CCSD(T)//ωB97X-D3(BJ) predicts that the gas-phase ion-pair formation e⁻ + V(OiPr) → V⁺ + OiPr⁻ + e⁻ (remark: not checked against measurements) has a thermochemical threshold energy at 0 K of 9.03 eV. PBE0-D3(BJ)//ωB97X-D3(BJ) gives the gas-phase dissociative ionization e⁻ + Hf(NEtMe)4 → Hf(NEtMe)3⁺ (rearranged) + NEtMe + 2 e⁻ (remark: not checked against measurements) a thermochemical threshold energy at 0 K of 8.75 eV. CCSD(T)//ωB97X-D3(BJ) gives the gas-phase ion-pair formation e⁻ + Et2O → CH3CH2OCH2⁺ + CH3⁻ + e⁻ (parent molecule: diethyl ether) (remark: not checked against measurements) a thermochemical threshold energy at 0 K of 10.37 eV. B2GP-PLYP-D3(BJ)//ωB97X-D3(BJ) gives the gas-phase dissociative ionization e⁻ + HfCp2Br → HfCpBr⁺ + Cp + 2 e⁻ (remark: not checked against measurements) a thermochemical threshold energy at 0 K of 11.21 eV. r²SCAN-D4//ωB97X-D3(BJ) predicts that the gas-phase DEA reaction SiClBr₂I + e⁻ → SiClBrI⁻ + Br (remark: not checked against measurements) has a thermochemical threshold energy at 0 K of 0.73 eV. CCSD(T)//ωB97X-D3(BJ) gives the gas-phase reaction e + CFClBrI → CFBrI + Cl⁺ + 2e a thermochemical threshold energy at 0 K of 16.03 eV. CCSD(T)//ωB97X-D3(BJ) gives the gas-phase dissociative ionization e⁻ + SiH2Et → SiH2 + C2H5⁺ + 2 e⁻ (remark: not checked against measurements) a thermochemical threshold energy at 0 K of 10.66 eV. ωB97M-V//ωB97X-D3(BJ) predicts that the gas-phase reaction e + AlH(SiH₃) → Al(SiH₃) + H⁺ + 2e (remark: not checked against measurements) has a thermochemical threshold energy at 0 K of 15.49 eV. CCSD(T)//ωB97X-D3(BJ) predicts that the reaction BH(OH)(g) + e⁻ → BH(g) + OH⁺(g) + 2e⁻ (remark: not checked against measurements) has a thermochemical threshold energy at 0 K of 18.37 eV. CCSD(T)//ωB97X-D3(BJ) gives the gas-phase ion-pair formation e⁻ + GeCl(OEt) → GeCl⁻ + OEt⁺ (rearranged) + e⁻ (remark: not checked against measurements) a thermochemical threshold energy at 0 K of 9.03 eV. CCSD(T)//ωB97X-D3(BJ) gives the gas-phase ion-pair formation e⁻ + Au(NH3) → Au⁻ + NH3⁺ + e⁻ (remark: not checked against measurements) a thermochemical threshold energy at 0 K of 8.38 eV. PBE0-D3(BJ)//ωB97X-D3(BJ) predicts that the gas-phase dissociative electron attachment e⁻ + WF4(NH2) → WF3(NH2)⁻ + F (remark: not checked against measurements) has a thermochemical threshold energy at 0 K of 3.99 eV. PBE0-D3(BJ)//ωB97X-D3(BJ) predicts that the gas-phase dissociative ionization e⁻ + AlMe2(OSiMe3) → AlMe(OSiMe3) + CH3⁺ + 2 e⁻ (remark: not checked against measurements) has a thermochemical threshold energy at 0 K of 13.38 eV. ωB97M-V//ωB97X-D3(BJ) predicts that the gas-phase ion-pair formation e⁻ + GeF(OH)2 → Ge(OH)2⁺ + F⁻ + e⁻ (remark: not checked against measurements) has a thermochemical threshold energy at 0 K of 9.42 eV. B2GP-PLYP-D3(BJ)//ωB97X-D3(BJ) gives the reaction Ni(CO)(PF₃)(g) + e⁻ → Ni(PF₃)(g) + CO⁺(g) + 2e⁻ (remark: not checked against measurements) a thermochemical threshold energy at 0 K of 16.16 eV. B2GP-PLYP-D3(BJ)//ωB97X-D3(BJ) gives the gas-phase ion-pair formation e⁻ + AlH2(NHtBu) → AlH(NHtBu)⁺ + H⁻ + e⁻ (remark: not checked against measurements) a thermochemical threshold energy at 0 K of 9.24 eV.